Relaxed structures from a DFT study of Si on Hf's site next to interstitial O in HfZrO4 (Pc); polar orthorhombic phase, Hf and Zr in alternate (001) planes, at a 4-fold site of O

They can include metastable forms, forms that only their symmetry keeps from distorting, and reference structures, such as a clean host or a free molecule. Many lattices were held, and may come from another functional. Learned potentials proposed many of the starting structures, and made any amorphous part.

A supercell with the defect (15 Hf, 65 O, 1 Si and 16 Zr atoms, charge +2), relaxed in r2SCAN:
97
Lattice="10.5309 0 -0.0159 -0.0154 5.0511 10.1562 5.2654 -10.1022 -0.008" pbc="T T T"
Hf 10.701 -8.926 -0.011
Hf 13.342 -6.235 0.004
Hf 10.694 -3.858 -0.001
Hf 2.801 -1.198 -0.001
Hf 8.055 -1.163 0.001
O 6.668 -5.228 1.187
O 11.945 -5.216 1.249
O 1.443 -0.151 1.231
O 9.339 0.251 1.236
O 4.049 -4.84 1.258
O 9.296 -4.835 1.333
O 6.692 -0.15 1.271
O 4.056 0.204 1.299
O 8.613 -7.226 1.74
O 5.97 -2.816 1.7
O 11.255 -2.818 1.736
O 5.996 -7.916 1.802
O 11.242 -7.908 1.772
O 13.838 -7.204 1.802
O 3.334 -2.17 1.793
O 8.594 -2.102 1.775
Zr 10.428 -6.23 2.423
Zr 10.398 -1.113 2.419
Zr 5.111 -6.215 2.516
Zr 7.628 -3.798 2.486
Zr 12.994 -3.845 2.537
Zr 5.098 -1.166 2.536
Zr 2.511 1.224 2.526
Zr 7.759 1.191 2.544
O 6.383 -5.074 3.666
O 11.699 -5.301 3.839
O 3.791 -4.879 3.827
O 9.425 -3.681 3.784
O 6.46 -0.169 3.824
O 1.204 -0.133 3.811
O 9.12 0.091 3.818
O 3.838 0.213 3.849
O 9.756 -7.333 4.146
O 9.724 -2.313 4.236
O 15.057 -7.287 4.304
O 7.098 -2.766 4.3
O 12.402 -2.83 4.331
O 4.499 -2.207 4.313
O 9.035 -6.087 4.409
O 7.146 2.165 4.366
O 7.148 -7.801 4.507
Hf 5.413 -3.878 5.021
Hf 13.358 -6.267 5.057
Hf 2.803 -1.168 5.075
Hf 7.98 -1.149 5.082
Hf 5.447 1.112 5.132
Hf 10.659 1.153 5.085
Hf 10.856 -3.947 5.238
Si 7.755 -6.618 5.458
O 6.847 -5.414 6.133
O 14.676 -4.92 6.325
O 6.649 -0.188 6.335
O 11.948 -0.197 6.33
O 9.301 0.188 6.336
O 12.054 -5.237 6.373
O 4.057 0.148 6.368
O 9.454 -4.752 6.52
O 3.31 2.833 6.733
O 6.01 -2.97 6.846
O 3.379 -2.212 6.841
O 8.604 -2.157 6.836
O 5.941 2.196 6.844
O 11.318 -2.813 6.91
O 0.702 2.15 6.895
O 8.598 2.851 6.87
Zr 15.625 -6.279 7.624
Zr 7.815 -3.89 7.573
Zr 5.122 -1.261 7.618
Zr 10.357 -1.174 7.627
Zr 7.726 1.198 7.631
Zr 10.395 -6.217 7.655
Zr 13.073 -3.849 7.661
Zr 2.46 1.107 7.655
O 6.505 -5.236 8.812
O 11.739 -5.223 8.898
O 14.4 -4.879 8.894
O 6.472 -0.184 8.853
O 11.748 -0.187 8.896
O 3.846 0.138 8.895
O 9.108 0.205 8.916
O 9.103 -4.882 8.959
O 12.443 -2.866 9.447
O 7.17 -2.838 9.376
O 4.522 -2.218 9.419
O 9.803 -2.187 9.415
O 1.87 2.196 9.397
O 7.132 2.22 9.392
O 4.468 2.809 9.354
O 9.774 2.86 9.429
Hf 5.473 -3.87 10.114
Hf 8.044 -1.171 10.134
Hf 5.407 1.146 10.106

A supercell with the defect (15 Hf, 65 O, 1 Si and 16 Zr atoms, charge +2), relaxed in HSE06:
97
Lattice="10.5309 0 -0.0159 -0.0154 5.0511 10.1562 5.2654 -10.1022 -0.008" pbc="T T T"
Hf 10.7 -8.923 -0.002
Hf 8.059 -6.232 -0.01
Hf 13.342 -6.242 0.012
Hf 10.69 -3.854 0.008
Hf 2.801 -1.207 0.009
Hf 8.055 -1.165 0.008
O 6.681 -5.212 1.189
O 1.451 -0.143 1.236
O 9.353 0.24 1.241
O 11.953 -5.208 1.255
O 4.058 -4.851 1.262
O 9.307 -4.848 1.343
O 6.705 -0.139 1.277
O 4.065 0.196 1.309
O 8.629 -7.242 1.736
O 5.981 -2.8 1.691
O 11.262 -2.805 1.728
O 6.013 -7.897 1.79
O 11.257 -7.894 1.76
O 13.854 -7.219 1.788
O 3.345 -2.182 1.785
O 8.609 -2.114 1.76
Zr 10.436 -6.234 2.427
Zr 10.397 -1.111 2.426
Zr 5.107 -6.211 2.523
Zr 7.624 -3.787 2.487
Zr 12.989 -3.841 2.545
Zr 5.096 -1.166 2.546
Zr 2.508 1.222 2.531
Zr 7.758 1.195 2.554
O 6.366 -5.051 3.657
O 11.687 -5.287 3.838
O 3.777 -4.887 3.825
O 9.412 -3.667 3.802
O 6.447 -0.155 3.827
O 1.188 -0.118 3.809
O 9.105 0.084 3.819
O 3.824 0.204 3.853
O 9.759 -7.324 4.15
O 9.713 -2.323 4.225
O 12.406 -7.925 4.343
O 15.051 -7.294 4.289
O 12.394 -2.82 4.319
O 7.087 -2.746 4.279
O 4.489 -2.213 4.301
O 9.037 -6.116 4.42
O 7.143 -7.798 4.503
Hf 5.413 -3.869 5.024
Hf 13.359 -6.269 5.063
Hf 2.803 -1.174 5.087
Hf 7.978 -1.15 5.091
Hf 5.447 1.118 5.143
Hf 10.658 1.16 5.094
Hf 10.854 -3.942 5.246
Si 7.755 -6.632 5.471
O 6.869 -5.409 6.134
O 14.694 -4.932 6.324
O 6.661 -0.174 6.339
O 11.958 -0.186 6.335
O 9.311 0.18 6.344
O 12.066 -5.22 6.373
O 4.07 0.135 6.374
O 9.471 -4.76 6.539
O 3.315 2.814 6.735
O 6.029 -2.956 6.832
O 3.394 -2.228 6.831
O 8.618 -2.174 6.823
O 5.953 2.21 6.837
O 11.33 -2.797 6.898
O 0.717 2.168 6.882
O 8.609 2.837 6.857
Zr 15.621 -6.282 7.63
Zr 7.819 -3.894 7.578
Zr 5.124 -1.264 7.624
Zr 10.353 -1.178 7.632
Zr 7.726 1.202 7.642
Zr 10.395 -6.22 7.666
Zr 13.068 -3.844 7.669
Zr 2.455 1.105 7.667
O 6.491 -5.224 8.809
O 11.728 -5.213 8.899
O 14.386 -4.89 8.892
O 6.458 -0.173 8.853
O 11.731 -0.175 8.896
O 3.833 0.127 8.898
O 9.093 0.19 8.921
O 9.091 -4.895 8.966
O 4.46 2.799 9.344
O 12.435 -2.857 9.432
O 7.165 -2.831 9.363
O 4.516 -2.229 9.402
O 9.796 -2.199 9.4
O 1.86 2.203 9.39
O 7.123 2.231 9.379
O 9.763 2.847 9.412
Hf 5.475 -3.864 10.12
Hf 5.406 1.149 10.114

A supercell with the defect (15 Hf, 65 O, 1 Si and 16 Zr atoms, charge +2), relaxed in PBEsol:
97
Lattice="10.5309 0 -0.0159 -0.0154 5.0511 10.1562 5.2654 -10.1022 -0.008" pbc="T T T"
Hf 10.701 -8.925 -0.012
Hf 13.342 -6.235 0.002
Hf 10.693 -3.858 -0.003
Hf 2.8 -1.201 -0.001
Hf 8.057 -1.164 0
O 6.667 -5.228 1.194
O 1.442 -0.149 1.237
O 9.336 0.253 1.241
O 11.944 -5.214 1.253
O 4.048 -4.84 1.264
O 9.294 -4.836 1.334
O 6.691 -0.15 1.278
O 4.055 0.205 1.305
O 8.619 -7.228 1.739
O 5.974 -2.812 1.697
O 11.258 -2.815 1.734
O 6 -7.912 1.799
O 11.248 -7.904 1.768
O 13.842 -7.206 1.8
O 3.337 -2.173 1.793
O 8.6 -2.106 1.772
Zr 10.428 -6.228 2.42
Zr 10.395 -1.11 2.415
Zr 5.11 -6.212 2.515
Zr 7.623 -3.799 2.482
Zr 12.991 -3.848 2.535
Zr 5.096 -1.164 2.535
Zr 2.509 1.221 2.523
Zr 7.756 1.191 2.542
O 6.387 -5.078 3.674
O 11.704 -5.305 3.838
O 3.794 -4.876 3.829
O 9.416 -3.681 3.781
O 6.458 -0.169 3.825
O 1.202 -0.136 3.812
O 9.12 0.088 3.819
O 3.836 0.213 3.85
O 9.766 -7.33 4.143
O 9.716 -2.318 4.222
O 15.058 -7.283 4.297
O 7.096 -2.765 4.292
O 12.401 -2.836 4.327
O 4.498 -2.202 4.308
O 9.057 -6.089 4.42
O 7.152 2.16 4.363
O 7.151 -7.81 4.49
Hf 5.413 -3.875 5.021
Hf 13.359 -6.266 5.055
Hf 2.802 -1.17 5.072
Hf 7.978 -1.147 5.081
Hf 5.446 1.114 5.131
Hf 10.659 1.153 5.079
Hf 10.852 -3.953 5.235
Si 7.744 -6.62 5.465
O 6.838 -5.399 6.15
O 14.67 -4.915 6.332
O 6.646 -0.186 6.341
O 11.943 -0.197 6.335
O 9.3 0.192 6.341
O 12.049 -5.24 6.379
O 4.053 0.147 6.373
O 9.449 -4.751 6.532
O 3.317 2.827 6.743
O 6.013 -2.963 6.846
O 3.379 -2.213 6.838
O 8.608 -2.158 6.833
O 5.945 2.2 6.845
O 11.319 -2.811 6.906
O 0.718 2.168 6.874
O 8.605 2.849 6.867
Zr 15.622 -6.273 7.621
Zr 7.813 -3.886 7.578
Zr 5.117 -1.259 7.615
Zr 10.355 -1.173 7.621
Zr 7.724 1.198 7.627
Zr 10.392 -6.215 7.658
Zr 13.067 -3.85 7.658
Zr 2.455 1.102 7.65
O 6.502 -5.234 8.818
O 11.738 -5.222 8.901
O 14.398 -4.877 8.896
O 6.472 -0.186 8.855
O 11.744 -0.187 8.896
O 3.844 0.142 8.897
O 9.107 0.206 8.915
O 9.1 -4.882 8.965
O 12.443 -2.867 9.441
O 7.173 -2.841 9.374
O 4.522 -2.213 9.413
O 9.802 -2.185 9.407
O 1.868 2.194 9.388
O 7.133 2.217 9.388
O 4.471 2.815 9.356
O 9.775 2.863 9.42
Hf 5.473 -3.868 10.113
Hf 8.047 -1.169 10.133
Hf 5.408 1.145 10.104

A supercell with the defect (15 Hf, 65 O, 1 Si and 16 Zr atoms, charge +2), relaxed in RPBE:
97
Lattice="10.5309 0 -0.0159 -0.0154 5.0511 10.1562 5.2654 -10.1022 -0.008" pbc="T T T"
Hf 13.344 -6.235 -0.004
Hf 10.696 -3.857 -0.012
Hf 8.058 -1.163 -0.008
O 6.656 -5.241 1.192
O 11.935 -5.222 1.244
O 1.432 -0.157 1.229
O 9.324 0.265 1.234
O 4.038 -4.828 1.258
O 9.283 -4.823 1.33
O 6.678 -0.163 1.268
O 4.044 0.214 1.291
O 5.961 -2.828 1.721
O 11.255 -2.818 1.74
O 5.983 -7.926 1.82
O 11.235 -7.918 1.784
O 8.603 -7.218 1.752
O 13.828 -7.191 1.825
O 3.325 -2.16 1.811
O 8.584 -2.093 1.787
Zr 10.423 -6.229 2.41
Zr 10.393 -1.11 2.407
Zr 5.115 -6.208 2.509
Zr 7.628 -3.806 2.483
Zr 12.99 -3.849 2.526
Zr 5.093 -1.161 2.525
Zr 2.506 1.223 2.515
Zr 7.756 1.188 2.533
O 6.417 -5.109 3.682
O 11.709 -5.316 3.827
O 3.808 -4.862 3.818
O 9.438 -3.672 3.76
O 1.21 -0.155 3.804
O 6.466 -0.182 3.815
O 9.128 0.104 3.809
O 3.842 0.228 3.838
O 9.777 -7.309 4.155
O 9.739 -2.303 4.239
O 15.074 -7.266 4.317
O 12.418 -2.854 4.343
O 7.114 -2.791 4.318
O 4.518 -2.186 4.327
O 9.032 -6.065 4.402
O 7.162 2.145 4.38
O 7.16 -7.821 4.502
Hf 13.359 -6.265 5.044
Hf 5.415 -3.883 5.014
Hf 2.801 -1.169 5.062
Hf 7.978 -1.146 5.074
Hf 5.442 1.114 5.123
Hf 10.658 1.15 5.072
Hf 10.85 -3.957 5.231
Si 7.742 -6.613 5.454
O 6.813 -5.418 6.15
O 14.651 -4.903 6.324
O 6.632 -0.201 6.334
O 11.929 -0.214 6.326
O 9.285 0.198 6.332
O 12.031 -5.263 6.373
O 4.039 0.157 6.364
O 9.422 -4.751 6.503
O 3.305 2.84 6.742
O 5.992 -2.98 6.866
O 11.3 -2.83 6.928
O 3.361 -2.2 6.861
O 8.592 -2.147 6.855
O 0.695 2.143 6.903
O 5.928 2.184 6.864
O 8.59 2.863 6.886
Zr 15.625 -6.27 7.609
Zr 10.384 -6.212 7.642
Zr 7.805 -3.89 7.567
Zr 13.067 -3.859 7.646
Zr 5.115 -1.258 7.609
Zr 10.353 -1.17 7.618
Zr 2.455 1.099 7.639
Zr 7.721 1.197 7.619
O 6.515 -5.251 8.808
O 6.483 -0.2 8.848
O 11.747 -5.239 8.888
O 9.11 -4.868 8.946
O 14.412 -4.862 8.884
O 11.758 -0.204 8.887
O 3.855 0.154 8.885
O 9.118 0.222 8.904
O 7.191 -2.858 9.39
O 4.544 -2.19 9.438
O 9.823 -2.162 9.431
O 1.891 2.176 9.399
O 7.153 2.197 9.408
O 4.488 2.832 9.367
O 9.796 2.885 9.437
O 12.465 -2.888 9.458
Hf 5.473 -3.87 10.105
Hf 10.688 -3.876 10.134
Hf 8.047 -1.166 10.124
Hf 5.409 1.145 10.099
Hf 2.785 3.854 10.147
